Ba2AlAgO4 (space group P4/mmm, no. 123) was studied in DFT-HSE06, where its crystallographic density D_x equals 6.271 g/cm3, its average nearest-neighbour interatomic distance equals 2.164 angstrom, its cell parameter a equals 3.900 angstrom, its lattice constant c equals 8.243 angstrom and its ⟨d⟩ from the Al site to its 6 NNs equals 1.995 angstrom.
WCu6Al5 (space group Cmmm, no. 65) was studied in DFT-r2SCAN, where its crystallographic density D_x equals 7.357 g/cm3, its average nearest-neighbour interatomic distance equals 2.496 angstrom and its ⟨d⟩ from the W site to its 14 NNs equals 2.755 angstrom.
Within DFT-PBEsol, LuAu3As2 (space group C2/m) is found to have a crystallographic density D_x of 12.90 g/cm3, an average nearest-neighbour interatomic distance of 2.593 angstrom, a cell parameter a of 15.65 angstrom, a b-axis length of 4.245 angstrom, a lattice constant c of 7.446 angstrom and a ∠(a, c) of the conventional cell of 107.6 deg.
Within r²SCAN+rVV10, CO2 (space group Fm-3m) (at 4 GPa) is found to have a crystallographic density D_x of 3.386 g/cm3, an average nearest-neighbour interatomic distance of 1.914 angstrom and a shortest interatomic distance involving C of 1.914 angstrom. When CO2 (solid, Pa-3) at ambient pressure is measured, the density is 1.56 g/cm³ (solid).